Q: What does LAK on r²SCAN geometries give for a Zn atom (bonded to 4 O; 3.52 Å from the defect) at interstitial H (charge +1; as a hydroxyl; nearest metals In at 2.6 Å, Ga at 2.6 Å, In at 3.0 Å, Ga at 3.0 Å and Zn at 3.5 Å) in low-density non-crystalline InGaZnO₄ (mass density 5.53 g/cm³) (remark: such values missed their lab check; a learned potential made the glass; includes a lasting rearrangement of the glass)?
A: The ⁶⁷Zn quadrupole coupling constant (C_Q) is -21.1 MHz.